First-principles data

LAK on r2SCAN geometries run on amorphous In-Ga-Zn oxide (In:Ga:Zn = 5:1:6), Zn atom (bonded to 4 O; 3.82 Å from the defect) at an O vacancy holding one H (charge +1; as H on metal; the missing O was bonded to 2 In and 2 Zn; nearest metals Zn at 2.0 Å, In at 2.1 Å, In at 2.1 Å, Ga at 3.7 Å and Ga at 3.7 Å) (remark: such values missed their lab check; a learned potential made the glass; includes a lasting rearrangement of the glass) finished: zinc-67 quadrupolar coupling C_Q = 19.2 MHz
r2SCAN+rVV10//rev-vdW-DF2 run on dissociation of adsorbed Ni(CH₂CHCH₂)₂ into adsorbed Ni(CH₂CHCH₂) and CH₂CHCH₂ on the Si-terminated NiSi₂(111) surface precovered with 15.6 silicon atoms per nm², 1.15 nm² cell (remark: the same calculation in rev-vdW-DF2 missed its lab check on clean surfaces' barriers) finished: activation barrier relative to the adsorbed reactant = 0.10 eV, transition-state energy relative to the gas-phase reactant = -1.95 eV, transition-state energy relative to that on the clean surface, both referenced to the gas phase = 1.08 eV
ωB97M-V/SMD//B3LYP-D4 run on Sn-O bond scission in SnF₃-OSi(OH)₃ (Sn silicate cluster model) by H₂O₂ in water without O-O bond cleavage, 3 further explicit waters, etchant at 1 mol/L, a path on which the metal first binds the new group (remark: this method missed its lab check; includes the metal's uptake of water; the metal may hold too few waters; forms with a further bridge, which can be much lower, were left out) finished: electronic energy of the product complex relative to the isolated reactants = -165.9 kJ mol⁻¹
ωB97X-D3(BJ) run on the gas-phase protolysis SiH(N(CH3)2)3 + HCOOH → Si(N(CH3)2)3(OCHO) + H2 finished: new Si–O bond length in the first product = 1.71 angstrom, Mayer bond order between the newly bonded Si and O atoms in the first product = 1.01, q_Si (Hirshfeld, product 1) = 0.50 e, H–H bond distance (new bond, second product) = 0.76 angstrom, Mayer bond order between the two newly bonded H atoms of the second product = 1.00
LC-ωPBE-D3(BJ)/SMD//B3LYP-D4 run on the aqueous cleavage of the In-P bond of In(OH)2(H2O)-PH2 (a cluster model of InP) by water, no further explicit waters, etchant at 1 mol/L, hydrolysis (remark: this method missed its lab check; the metal has fewer neighbors than in many solids, so may react far more easily than its film; the metal may hold too few waters; ωB97M-V's barriers on metals are below measured ones) finished: ΔG‡(25 °C, largest rise from reactants or any earlier minimum) = 94.0 kJ mol⁻¹, log10 of the reaction rate per bond in 1/s from the Eyring equation for pure water at 25 °C = -3.7
HSE06 ΔSCF on r2SCAN+rVV10 geometries run on hydroxylated hexagonal La2O3(0001), with 10.0 OH per nm², O atom (in C2H3O2; bonded to C, and to La of the surface; accepting an H bond from O; one of 2 alike) of reacted acetic acid (split into C2H3O2 (on La) and H (on O)), coverage 0.83 per nm² (remark: its lab check passed, but had no case like this; one of several forms of this termination; the surface is metastable, as it has a lower form; other products may be lower; a little less sure, as it converged slowly) finished: O 1s core ionization energy (relative to the vacuum level of the surface with no adsorbate, calibrated using one experimental peak) = 535.31 eV
r²SCAN run on Pca2₁ Hf₀.₅Zr₀.₅O₂ with 6.25% Ag on cation sites, compensated by vacancies on 4.69% of O sites, stress-free, one quasi-random Hf15Zr15Ag2O61 cell (remark: not checked against measurements) finished: unit-cell parameter a = 5.250 angstrom, lattice constant b = 5.060 angstrom, c-axis lattice parameter = 5.114 angstrom
r²SCAN run on amorphous In-Zn-O with In:Zn = 5:1, In atom (bonded to 4 O and 1 H; to 5 O without the defect; 1.94 Å from the defect) at an O vacancy holding one H (charge +1; as H on metal; the missing O was bonded to 3 In; nearest metals In at 1.9 Å, In at 2.0 Å, In at 2.1 Å, Zn at 3.5 Å and In at 3.5 Å) (remark: not checked against measurements; a learned potential made the glass; without the cell's charged background, about 0.2 eV higher per unit of positive charge; with the core hole its sign may differ) finished: initial-state indium 1s core-electron binding energy minus its mean value in the film without defects = -0.09 eV, change in the atom's initial-state In 1s binding energy on introducing the defect = 0.28 eV
rev-vdW-DF2 run on Zn(C₂H₅)₂* dissociation into Zn(C₂H₅)* and C₂H₅* on O-precovered Ru(0001) (9.8 O/nm²), 1.02 nm² cell (remark: this method missed its lab check on clean surfaces' barriers; it may split as it lands) finished: activation barrier relative to the adsorbed reactant = 0.03 eV
ωB97X-D3(BJ) run on intermediate along the gas-phase ligand metathesis RhCl₃ + Al(N(CH₃)₂)3 → Rh(N(CH₃)₂)Cl₂ + Al(N(CH₃)₂)2Cl, singlet, with both the old and the new bonds (remark: a ground state's spin is unsure) finished: ΔS(298 K, 1 bar) relative to separated reactants = -211.2 J/(mol K)
optB86b-vdW on r2SCAN geometries run on Ru₂Al₃ in I4/mmm, No. 139, Ga in solid solution, rich limits set by the pure elements or spontaneous vacancies, ignoring other compounds (remark: the same calculation in r2SCAN missed its lab check; this route is in doubt) finished: equilibrium E_a for Ru-vacancy-assisted diffusion from the ground-state site, Ru-rich = 7.43 eV, activation energy for Al-vacancy-mediated diffusion at equilibrium under Ru-rich conditions, referenced to the most stable site = 2.63 eV, activation energy for Ru-vacancy-mediated diffusion at equilibrium under Al-rich conditions, referenced to the most stable site = 3.48 eV, equilibrium E_a for Al-vacancy-assisted diffusion from the ground-state site, Al-rich = 4.25 eV
harmonic transition-state theory on r2SCAN+rVV10//rev-vdW-DF2 run on reaction MoCpN(CO)* → MoCpN* + CO* on Mo(110) precovered with 10.7 O per nm², 1.12 nm² cell (remark: the same calculation in rev-vdW-DF2 missed its lab check on clean surfaces' barriers; the layer rearranges into a higher form than its reference, and a lower one may exist; the layer has a lower arrangement that the search missed; the barrier may be far too high, as the path may not begin at the reactant's lowest pose) finished: log10 k_fwd (s⁻¹) at 200 °C = -4.2, log10 k_fwd (s⁻¹) at 300 °C = -1.1, log10 k_fwd (s⁻¹) at 400 °C = 1.0